adsorbate-free (111) surface of CoSi2 with Si/Co/Si as its top three atomic layers, surface Co atom (bonded to 7 Si, and to I of the adsorbate; 0.5 Å below the adsorbate-free surface's top heavy atom; one of 2 alike) beside intact adsorbed TiI4, coverage = 0.91/nm2 by r2SCAN+rVV10 (remark: partly dissociated, with a bond stretched by over 18%; at best metastable, as a reacted form is lower) -> shortest Co–Si bond length 2.25 angstrom, longest Co–Si bond length 2.39 angstrom, r(Co_surf–I_ads) 2.67 angstrom